Simulation summary

Within LAK on r2SCAN geometries, an O atom (bonded to 3 In and 1 Zn; 2.93 Å from the defect) at an O vacancy (charge 0; the missing O was bonded to 1 In, 1 Ga and 1 Zn; nearest metals Ga at 1.6 Å, In at 2.4 Å, Zn at 2.5 Å, Zn at 2.8 Å and In at 3.0 Å) in a-InGaZnO4 cooled at a rate of 270 × 10¹² K/s (remark: such values missed their lab check; a learned potential made the glass; it may ionize in a larger cell) is found to have a C_Q(¹⁷O) of 1.68 MHz.